{"formula": "O impurity at the Sigma 11 (113) symmetric tilt boundary about [1-10] in fcc Ir", "case": "lowest-energy site, one solute atom per 0.86 nm²", "xc": "r2SCAN", "nearest Ir neighbour distance from the O solute [Å]": 1.92, "Bader charge on the O solute atom [e]": -0.81, "volume of the Voronoi polyhedron around the O solute [Å3]": 14.7}